First-principles data

WC predicts that Au2Ag5 (C2/m) has a density of electronic states g(E) within roughly 0.2 eV on either side of the Fermi level of 0.264 states/eV per atom.
LAK gives La₇Al (Fm3̄m) (constrained to the La₇In lattice) a density of electronic states g(E) within roughly 0.2 eV on either side of the Fermi level of 1.366 states/eV per atom.
HSE06 hybrid DFT gives Rh₂AgGa₃ (P4/mmm) (remark: doubtful: it relaxed to a cell whose proportions differ from the given one's by over 8%) a density of electronic states g(E) within roughly 0.2 eV on either side of the Fermi level of 0.320 states/eV per atom.
HSE06 hybrid DFT gives Y2NiZn (P4/mmm) a density of electronic states g(E) within roughly 0.2 eV on either side of the Fermi level of 0.420 states/eV per atom and a Fermi velocity averaged over the Fermi surface of 5.953 10⁵ m/s.